{"compound": "O vacancy in a stack of amorphous ZrO2 sandwiched between TiN(001) electrodes", "system": "interface 2, 2.3 Å from the electrode's outermost plane, site bonded to 1 Ti and 3 Zr, 8.6×10¹³ /cm²", "method": "PBEsol", "remark": "one site in one model; the defect moves or rebonds away from this site; another form of the defect shifts it differently; includes a wider rearrangement of the stack; the oxide holds a little charge at the Fermi level; only its sign was checked against measurements", "ΔΦ_e, positive for increasing effective work function [eV]": -0.26}
{"compound": "interstitial N in a stack of monoclinic HfO2(010) between TiN(001) electrodes with 3.7 more O per nm²", "system": "1.7 Å from the electrode's outer plane at interface 1, 9.4×10¹³ per cm²", "method": "PBEsol", "remark": "one site in one model; only its sign was checked against measurements", "ΔΦ_e, positive for increasing effective work function [eV]": 0.03}